First-principles data

Calculations on Hf substituting for Zr in Cs2Cu2ZrTe4 in C222 (1 in 4) with PET-OMat-S (machine-learned potential) yield a ΔE_sub of 0.24 eV.

With HSE06, we obtain for Cu₂ErSi₂ (100) in I4/mmm (5.9 Å film) a calculated energy band gap of 0.00 eV.

With LDA, we obtain for a N_O center (next to 1 Ru and 2 W) in WRuO₅ in Amm2 (under -0.75% of biaxial strain in the (100) plane (on the ordered crystal's own axes), 5% N) a N(E) within ~0.4 eV of EF of 0.306 states/eV per atom.

With PBEsol, we obtain for B substituting for C in rock-salt ThC in Fm-3m (1 in 16) a ΔE_sub of 0.91 eV.